First-principles data

We ran r2SCAN+rVV10 on perovskite KTaO3:Nb (1 Nb_Ta per 8 f.u.) (stress-free, space group R3m) (remark: not checked against measurements) and found that its ⟨K–X⟩ bond length is 2.817 Å, its shortest K–X bond (X = any bonded atom) is 2.799 Å, its effective CN of K atoms is 12.0, its maximum deviation of potassium from its ideal crystallographic position is 0.02 Å, its ⟨Ta–X⟩ bond length is 1.991 Å and its shortest Ta–X bond (X = any bonded atom) is 1.948 Å.